Simulation summary

HfZrNbTe6 [Cm, No. 8], two-dimensional crystal, thickness of 2 layers / PBE+D3(BJ) / density of states within about 0.2 eV of the Fermi level: 0.535 states/eV per atom
TiAs (titanium monoarsenide) [P63/mmc, No. 194] / GGA-PBE / density of states within about 0.2 eV of the Fermi level: 0.471 states/eV per atom